Calculated properties

PBEsol predicts that MgPb<sub>2</sub>S<sub>5</sub>Sn<sub>2</sub> [R3m] has a cell volume per atom of 23.3 Å3/atom.
PBEsol gives GaGe<sub>5</sub>Mn<sub>6</sub>Zr [P-6m2] a ΔH<sub>f</sub> of -0.36 eV per atom.